| Compound | Symmetry | System | Theory | Result |
|---|---|---|---|---|
| hexagonal WRu$_7$ | P-6m2 | (10-12) surface | r2SCAN | specific surface energy 3.22 J/m2 |
| monoclinic SrGaN | P2$_1$/m | NM calculation | r2SCAN | ρ 4.95 g cm⁻³; cohesion energy 3.86 eV/atom; DOS at the Fermi level 0.171 per eV per atom |